Computed values

orthorhombic SnNiCu2 (space group #40); MACE-MPA-0 (machine-learned potential); lowest zone-center optical phonon frequency (negative if imaginary) 77.44 cm-1
rhombohedral Al2CuAg (space group #160); SevenNet-0 (machine-learned potential); lowest zone-center optical phonon frequency (negative if imaginary) 73.05 cm-1
rhombohedral CdPbTe2 (space group #160); PET-OMat-S+D3(BJ) (machine-learned potential); lowest zone-center optical phonon frequency (negative if imaginary) 19.22 cm-1
tetragonal NiFeMn2 (space group #123); DFT-PBEsol; lowest zone-center optical phonon frequency (negative if imaginary) 202.4 cm-1
rhombohedral HgCd4S5 (space group #160); DFT-PBE; lowest zone-center optical phonon frequency (negative if imaginary) 22.83 cm-1
orthorhombic WCu2P2Cl2 (space group #42); PBE+D3(BJ); lowest zone-center optical phonon frequency (negative if imaginary) 53.23 cm-1
tetragonal WZrTe8 (space group #89); PET-OMat-S (machine-learned potential); lowest zone-center optical phonon frequency (negative if imaginary) 64.14 cm-1
hexagonal MoNbN2 (space group #187); DFT-PBE; lowest zone-center optical phonon frequency (negative if imaginary) 150.7 cm-1
ScV2N2Br (space group P-6m2); DFT-PBE; lowest zone-center optical phonon frequency (negative if imaginary) 59.88 cm-1
rhombohedral Hg5SSe4 (space group #160); DFT-PBEsol; lowest zone-center optical phonon frequency (negative if imaginary) 17.20 cm-1
VNiSi (space group F-43m); DFT-PBE; lowest zone-center optical phonon frequency (negative if imaginary) 267.6 cm-1
rhombohedral InScN2 (space group #166); DFT-PBEsol; lowest zone-center optical phonon frequency (negative if imaginary) 103.6 cm-1
Pt2AuAg (space group C2/m); EAM (force field); lowest zone-center optical phonon frequency (negative if imaginary) 64.68 cm-1
orthorhombic GaIn2PAs2 (space group #44); DFT-PBE; lowest zone-center optical phonon frequency (negative if imaginary) 51.83 cm-1
ScV4N5 (space group P4/mmm); SevenNet-0 (machine-learned potential); lowest zone-center optical phonon frequency (negative if imaginary) -36.42 cm-1
tetragonal NbTaMgO6 (space group #113); MACE-MPA-0 (machine-learned potential); lowest zone-center optical phonon frequency (negative if imaginary) -69.54 cm-1
rhombohedral TiKPBr (space group #160); PET-OMat-S (machine-learned potential); lowest zone-center optical phonon frequency (negative if imaginary) 72.55 cm-1
orthorhombic Sn8AuPt (space group #21); DFT-PBE; lowest zone-center optical phonon frequency (negative if imaginary) 37.71 cm-1
rhombohedral WVZrC2 (space group #160); SevenNet-l3i5 (machine-learned potential); lowest zone-center optical phonon frequency (negative if imaginary) 105.9 cm-1
SnGe4Si (space group P3m1); PET-MAD-S 1.6 (machine-learned potential); lowest zone-center optical phonon frequency (negative if imaginary) 46.71 cm-1
monoclinic BiNaCl4 (space group #12); PET-OMAD-S+D3(BJ) (machine-learned potential); lowest zone-center optical phonon frequency (negative if imaginary) 42.44 cm-1
MgTiO3 (space group C2/m); MACE-MPA-0 (machine-learned potential); lowest zone-center optical phonon frequency (negative if imaginary) 105.6 cm-1
monoclinic Al6MoTi (space group #12); DFT-PBE; lowest zone-center optical phonon frequency (negative if imaginary) 164.9 cm-1
Ga5P2As2Sb (space group R3m); DFT-PBE; lowest zone-center optical phonon frequency (negative if imaginary) 36.98 cm-1
hexagonal CuCo (space group #194); SevenNet-0 (machine-learned potential); lowest zone-center optical phonon frequency (negative if imaginary) 72.23 cm-1
CoAg (space group P-6m2); MACE-MPA-0 (machine-learned potential); lowest zone-center optical phonon frequency (negative if imaginary) 82.48 cm-1
monoclinic PtCoGeSi (space group #4); MACE-MPA-0 (machine-learned potential); lowest zone-center optical phonon frequency (negative if imaginary) 73.80 cm-1
monoclinic Sn3SSe5 (space group #8); PET-OMAD-S+D3(BJ) (machine-learned potential); lowest zone-center optical phonon frequency (negative if imaginary) 56.58 cm-1
2H graphite (C); DFT (LDA); lowest zone-center optical phonon frequency (negative if imaginary) 46.70 cm-1
rhombohedral Cd2AsBr (space group #160); PBE+D3(BJ); lowest zone-center optical phonon frequency (negative if imaginary) 29.16 cm-1
Co2Cu (space group I4/mmm); SevenNet-l3i5 (machine-learned potential); lowest zone-center optical phonon frequency (negative if imaginary) 140.1 cm-1
tetragonal Cd5S2Se2Te (space group #119); Stillinger-Weber (force field); lowest zone-center optical phonon frequency (negative if imaginary) 53.21 cm-1